DFT results

| Formula | Space group | Functional | V/N [Å³/atom] |
|---|---|---|---|
| Ta3Al2 | P4/mbm, #127 | r²SCAN | 17 |